DFT results

Li6AsP (P-6m2) by BEEF-vdW → C33 101.5 GPa, C44 23.96 GPa, ν_VRH 0.168, polycrystalline P-wave velocity 6.545 km/s, shear sound speed (polycrystalline) 4.135 km/s, Debye characteristic temperature from elastic data 547.7 K
rhombohedral cesium hexafluorobromate (R-3m) by PBEsol → C33 28.67 GPa, C44 2.75 GPa, ν_VRH 0.321, polycrystalline P-wave velocity 2.428 km/s, shear sound speed (polycrystalline) 1.247 km/s, Debye characteristic temperature from elastic data 157.2 K
tetragonal LaCuAuGe2 (I-4m2) by HSE06 → C33 166.3 GPa, C44 62.59 GPa, ν_VRH 0.267, polycrystalline P-wave velocity 4.318 km/s, shear sound speed (polycrystalline) 2.435 km/s, Debye characteristic temperature from elastic data 299.3 K
tetragonal SnGeO4 (I4_1/amd) by PBEsol → C33 406.8 GPa, C44 72.82 GPa, ν_VRH 0.325, polycrystalline P-wave velocity 6.855 km/s, shear sound speed (polycrystalline) 3.494 km/s, Debye characteristic temperature from elastic data 516.2 K
hexagonal NbAuIn (P6_3/mmc) by PBEsol → C33 210.5 GPa, C44 56.26 GPa, ν_VRH 0.356, polycrystalline P-wave velocity 4.266 km/s, shear sound speed (polycrystalline) 2.018 km/s, Debye characteristic temperature from elastic data 256.4 K
CdSiF6 (R-3) by WC → C33 62.03 GPa, C44 31.65 GPa, ν_VRH 0.200, polycrystalline P-wave velocity 3.381 km/s, shear sound speed (polycrystalline) 2.071 km/s, Debye characteristic temperature from elastic data 298.1 K
rhombohedral V5W2 (R-3m) by r²SCAN → C33 305.7 GPa, C44 57.83 GPa, ν_VRH 0.389, polycrystalline P-wave velocity 5.305 km/s, shear sound speed (polycrystalline) 2.262 km/s, Debye characteristic temperature from elastic data 316.0 K
TiSeHBr (R3m) by rev-vdW-DF2 → C33 42.23 GPa, C44 8.71 GPa, ν_VRH 0.254, direction-averaged hole mass mh (harmonic mean) 0.996 m_0
hexagonal K2NbVS4 (P-6m2) by r²SCAN → C33 172.8 GPa, C44 45.92 GPa, ν_VRH 0.231, polycrystalline P-wave velocity 6.162 km/s, shear sound speed (polycrystalline) 3.646 km/s, Debye characteristic temperature from elastic data 447.5 K
rhombohedral LuYAsSb (R3m), at the lattice parameters of LaYAsSb by PBEsol → C33 87.68 GPa, C44 40.95 GPa, ν_VRH 0.184, polycrystalline P-wave velocity 3.700 km/s, shear sound speed (polycrystalline) 2.302 km/s, Debye characteristic temperature from elastic data 247.5 K
trigonal RuGe4 (P3_121) by PBEsol → C33 209.5 GPa, C44 57.57 GPa, ν_VRH 0.340, polycrystalline P-wave velocity 4.688 km/s, shear sound speed (polycrystalline) 2.309 km/s, Debye characteristic temperature from elastic data 299.5 K
tetragonal Ru2Ni3PtAl6 (P4/mmm) by PBEsol → C33 290.2 GPa, C44 107.2 GPa, ν_VRH 0.299, polycrystalline P-wave velocity 6.201 km/s, shear sound speed (polycrystalline) 3.322 km/s, Debye characteristic temperature from elastic data 473.5 K